Task: estimate the r2SCAN+rVV10 result for a (100) slab of tetragonal Ta7Mo [#139] (6.9 Å film).
Answer: surface energy 2.94 J/m2

Q: What does SOGGA give for a (010) slab of orthorhombic YPd6Zn5 [#65] (18.5 Å film) (remark: doubtful: it includes the strain energy of another functional's geometry)?
A: The surface energy is 1.73 J/m2.